substitutional Co on the Al site at the Σ7(321)[-111] symmetric tilt grain boundary in CsCl-type RuAl, 1.0 solutes per nm² of boundary
functional: LDA + Landauer transport
remark: the same calculation in r2SCAN missed its lab check on pure metals' clean boundaries; what a magnetic solute adds depends strongly on the functional; may not be converged
spin-resolved specific resistance (spin up): 2.02 fΩ m²
spin-down channel area-specific resistance: 2.05 fΩ m²

Mn occupying Ni sites at a symmetric tilt boundary in CsCl-type NiAl (Σ = 5, boundary plane (210), tilt axis [001]), 2.73 solutes per nm² of boundary
functional: PBEsol + Landauer transport
remark: the same calculation in r2SCAN missed its lab check on pure metals' clean boundaries; what a magnetic solute adds depends strongly on the functional; may not be converged
spin-resolved specific resistance (spin up): 1.51 fΩ m²
spin-down channel area-specific resistance: 2.99 fΩ m²